Computed values

Within GFN1-xTB (tight binding), TiMoSSe3 (P3m1) (-3% biaxial strain in the (0001) plane) (remark: doubtful: it relaxed to a cell whose proportions differ from the given one's by over 8%) is found to have an E<sub>strained</sub> − E<sub>unstrained</sub> of 15.32 meV/atom and an average in-plane normal stress (+ tensile, − compressive) of -4.705 GPa. Within GGA-PBE, GeSi<sub>3</sub>O<sub>8</sub> (#12) (-0.5% (001) biaxial strain) is found to have an electron effective mass of 0.44 m₀.